Simulation summary

Formula, Case, Method, Remark, Result
attack of HF(aq) that breaks the Si–N bond of SiF3-NHSiH3 (a cluster representing silicon nitride), "no additional explicit waters, 1 M etchant, associative pathway", LC-ωPBE-D3(BJ)/SMD//B3LYP-D4, "this method missed its lab check; no saddle was found, so a constrained structure stands in for it", "ΔG of TS2 vs. separated reactants (Si–N cleavage, 25 °C) -8.2 kJ/mol"
the aqueous oxidation of the Si-H bond of Si(SiH3)(OH)2-H (a cluster model of silicon) by H2O2 with HF, "3 further explicit waters, etchant at 1 mol/L, its parts already together, multistep oxidation", ωB97M-V/C-PCM//B3LYP-D4, "this method missed its lab check; probably too high, as this functional overestimates saddles with a long O-O bond", "ΔG(TS2) relative to separated reactants at 25 °C, H–O forms, Si–H breaks, O–O breaks and 2 H transfers 112.7 kJ/mol"
the aqueous cleavage of the Si-Si bond of SiH3-SiH3 (a cluster model of silicon) by F⁻, "no further explicit waters, etchant at 1 mol/L, associative path", LC-ωPBE-D3(BJ)/SMD//B3LYP-D4, "this method missed its lab check; no saddle was found, so a constrained structure stands in for it; in ωB97M-V/SMD it lies below a neighboring minimum, so is no barrier from that side; with so few waters the separated reactants lie too high, so the etchant seems too reactive", Gibbs energy change from the separated reactants to transition state 2 (Si–Si bond scission) at 25 °C 36.4 kJ/mol
aqueous-phase reaction Ga(OH)2(H2O)-OGa(OH)2(H2O) + H2C2O4 breaking the Ga-O bond (cluster model of Ga2O3), "3 additional explicit water molecules, 1 M etchant, pathway in which the metal first binds the incoming group", PBE0-D3(BJ)/SMD//B3LYP-D4, "this method missed its lab check; no saddle was found, so a constrained structure stands in for it; includes the metal's uptake of water; the metal may hold too few waters; forms with a further bridge, which can be much lower, were left out", ΔG‡(TS2) with respect to the separated reactants for Ga–O bond formation at 25 °C -29.3 kJ/mol
aqueous hydrolysis of the Si–P bond in the SiF3–PH2 cluster model of P-doped Si, associative reaction in pure water with 3 more waters included explicitly, ωB97M-V/SMD//B3LYP-D4, "this method missed its lab check; in ωB97M-V/SMD it lies below a neighboring minimum, so is no barrier from that side", Gibbs free energy of the second transition state (H transfer) relative to the separated reactants at 25 °C 12.6 kJ/mol
NH3-assisted Si-O hydrolysis step in aqueous etching of SiO2 (modeled by the Si(OSiH3)3-OH cluster), "associative pathway, 3 additional explicit waters, etchant concentration 1 mol/L", ωB97M-V/C-PCM//B3LYP-D4, "this method missed its lab check; in ωB97M-V/SMD it lies below a neighboring minimum, so is no barrier from that side", Gibbs free energy of the second transition state (H transfer) relative to the separated reactants at 25 °C 48.9 kJ/mol
OH⁻-mediated Ge–O bond cleavage in the GeF3-OSi(OH)3 cluster model of germanium silicate in aqueous solution, "associative pathway, 3 additional explicit waters, etchant concentration 1 mol/L", r²SCAN-D4/SMD//B3LYP-D4, "this method missed its lab check; in ωB97M-V/SMD it lies below a neighboring minimum, so is no barrier from that side", "Gibbs free energy of TS2 (2 H transfers) relative to the separated reactants at 25 °C -84.4 kJ/mol; free energy of TS4 (2 hydrogen transfers) relative to the isolated reactants at 25 °C -113.1 kJ/mol; TS5 Gibbs free energy w.r.t. reactants at infinite separation (H transfer, 25 °C) -116.4 kJ/mol"
cleavage of the Hf–O bond by H3PO4 in water for the Hf(OH)3-OHf(OH)3 cluster model of HfO2, "2 additional explicit water molecules, 1 M etchant, pathway in which the metal first binds the incoming group", PBE0-D3(BJ)/SMD//B3LYP-D4, "this method missed its lab check; in ωB97M-V/SMD it lies below a neighboring minimum, so is no barrier from that side; includes the metal's uptake of water; the metal may hold too few waters; forms with a further bridge, which can be much lower, were left out", "Gibbs free energy of the second transition state (H transfer) relative to the separated reactants at 25 °C -70.9 kJ/mol; G_rel (TS4, Hf-O formation, 25 °C, zero at separated reactants) -116.5 kJ/mol"
"aqueous cleavage of the Ge-Si bond of Ge(OH)2-Si on an edge of a ten-atom cage cut from silicon and capped with H, as on a (100) face, with Si elsewhere (a cluster model of SiGe) by F⁻", "associative pathway, 3 additional explicit waters, etchant concentration 1 mol/L", r²SCAN-D4/SMD//B3LYP-D4, "this method missed its lab check; no saddle was found, so a constrained structure stands in for it", "ΔG of TS2 vs. separated reactants (Ge–Si cleavage, 25 °C) 94.4 kJ/mol"
"HO2⁻ attack on the Ti-N bond of Ti(OH)3-NHTi(OH)3 in water, with the O-O bond of HO2⁻ kept intact (cluster model of an oxidised Ti nitride surface)", "3 additional explicit water molecules, 1 M etchant, pathway in which the metal first binds the incoming group", LC-ωPBE-D3(BJ)/SMD//B3LYP-D4, "this method missed its lab check; in ωB97M-V/SMD it lies below a neighboring minimum, so is no barrier from that side; includes the metal's uptake of water; the metal may hold too few waters; forms with a further bridge, which can be much lower, were left out", Gibbs free energy of the second transition state (H transfer) relative to the separated reactants at 25 °C -60.2 kJ/mol
"reaction SiF3-OHf(OH)3 + H2O assisted by H3PO4 (aqueous Si–O cleavage, Hf silicate cluster model)", "associative pathway, 3 additional explicit waters, etchant concentration 1 mol/L", ωB97M-V/C-PCM//B3LYP-D4, "this method missed its lab check; in ωB97M-V/SMD it lies below a neighboring minimum, so is no barrier from that side; includes the metal's uptake of water; the metal may hold too few waters; forms with a further bridge, which can be much lower, were left out", Gibbs free energy of the second transition state (H transfer) relative to the separated reactants at 25 °C -51.8 kJ/mol; free energy of the H-transfer transition state TS4 relative to the isolated reactants at 25 °C -42.7 kJ/mol
H3PO4-assisted hydrolysis of the Si–O bond in Si(CH3)F2-OSiH3 (a low-k organosilicate cluster model) in aqueous solution, "associative pathway, 3 additional explicit waters, etchant concentration 1 mol/L", ωB97M-V/SMD//B3LYP-D4, "this method missed its lab check; in ωB97M-V/SMD it lies below a neighboring minimum, so is no barrier from that side", Gibbs free energy of the second transition state (H transfer) relative to the separated reactants at 25 °C 60.2 kJ/mol